Computed values

compound; symmetry; method; result; measured
Ti3O3N2F4; Amm2; DFT-r2SCAN; "mass density 2.91 g/cm^3; formation energy with respect to competing phases 157 meV/atom; energy of cohesion 5.78 eV/atom; density of states at the Fermi level 0.16 per eV per atom"; -
scheelite-type TlReO4; -; DFT-r2SCAN; "mass density 6.90 g/cm^3; formation energy with respect to competing phases -171 meV/atom; energy of cohesion 5.16 eV/atom"; TlReO4 (phase not stated): density = 6.89 g/cm³
Th2Zr3Si4; P21/c; DFT-r2SCAN; "mass density 7.42 g/cm^3; formation energy with respect to competing phases -46 meV/atom; energy of cohesion 6.20 eV/atom; density of states at the Fermi level 0.66 per eV per atom"; -
BaSnBr2F2; P4mm; DFT-r2SCAN; "mass density 5.34 g/cm^3; formation energy with respect to competing phases 60 meV/atom; energy of cohesion 4.10 eV/atom"; -